Computed values

Within GGA-PBEsol, ordered Hf0.25Ti0.75 [No. 63] is found to have a calculated band gap of 0.00 eV.
ordered AlP0.4As0.6 [No. 5] was studied in HSE, where its calculated band gap equals 2.13 eV.
SrCaPt2Ga [No. 44] (-1.5% biaxial strain in the (010) plane) was studied in r²SCAN+SOC, where its density of states within about 0.2 eV of the Fermi level equals 0.348 states/eV per atom.
GeCu [No. 194] was studied in optB88-vdW, where its density of states within about 0.2 eV of the Fermi level equals 0.355 states/eV per atom.
Ge5C3 [No. 160] was studied in LDA, where its density of states within about 0.2 eV of the Fermi level equals 0.154 states/eV per atom.
Ba2HfS4 [No. 139] (-1.5% biaxial strain in the (001) plane) was studied in GGA-PBEsol (remark: without LO-TO splitting), where its top optical phonon equals 406 cm⁻¹.
Mg3BeN2O [P4/mmm] was studied in r²SCAN, where its mean electron mass equals 0.28 electron masses.
NaMoTl2F6 [No. 225] (+2% biaxial strain in the (111) plane) was studied in BLYP, where its calculated band gap equals 0.93 eV.